gaseous BiI3, name: bismuth triiodide by binary-encounter-Bethe (BEB) theory on Hartree-Fock orbitals with an ωB97M-V threshold (remark: not checked against measurements) -> total electron-impact ionization cross section at 10 eV 0.234 Å², total electron-impact ionization cross section at 12 eV 2.40 Å², total electron-impact ionization cross section at 15 eV 6.68 Å², total electron-impact ionization cross section at 20 eV 11.9 Å², total electron-impact ionization cross section at 30 eV 17.5 Å², total electron-impact ionization cross section at 50 eV 20.2 Å²